{"formula": "OH-terminated amorphous SiO2 (4.1 OH/nm²)", "case": "reaction O-H* + SiH3(NiPr2) → O-SiH3* + HNiPr2 (first ligand exchange), lateral cell area of 1.45 nm²", "xc": "ωB97M-V//r2SCAN+rVV10", "remark": "r2SCAN+rVV10 missed its lab check on barriers; one patch of a glass that a learned potential made; the reference surface relaxed to a lower form", "Ea,fwd, largest local-minimum-to-saddle rise [eV]": 0.17, "reverse reaction barrier, largest minimum-to-saddle-point rise [eV]": 0.36}
{"formula": "otherwise clean Ge(001)-2×1, strained by −3.0% in its plane", "case": "reaction SiH2Cl* → SiH2* + Cl* (decomposition of an adsorbed fragment; the group's Cl moves to a surface Ge atom that is three or more bonds from its site, and its Si atom bonds to a surface Ge atom that is two bonds from its site) at the two atoms of one dimer (Ge-SiH2Cl and Ge-Cl), 2.41 nm² cell", "xc": "RPBE//r2SCAN+rVV10", "remark": "r2SCAN+rVV10 missed its lab check on barriers; a higher saddle may lie on the way; a state with two lone dangling bonds may have a lower, spin-polarized form; other bonds change too; the reference surface relaxed to a lower form", "reaction barrier [eV]": 1.29, "reverse barrier [eV]": 0.47}